DFT results

| Formula | System | Theory | Remark | Smallest-magnitude principal value of the ¹⁷⁷Hf hyperfine tensor [MHz] | Intermediate-magnitude principal value of the ¹⁷⁷Hf hyperfine tensor [MHz] | Hafnium-177 hyperfine interaction tensor eigenvalue farthest from zero [MHz] |
|---|---|---|---|---|---|---|
| ferroelectric orthorhombic HfO₂ | Mg_Hf-Mg_Hf complex, charge -1, spin 1/2, about C1 symmetry, nucleus: Hf with 7 O at 2.04 to 2.30 Å, 2.3 Å from the atom with the most spin | HSE06 hybrid DFT | this charge is never the stable one; the electron may be partly the host's own; the isotropic part lacks core polarization | -6.06 | -6.15 | -7.41 |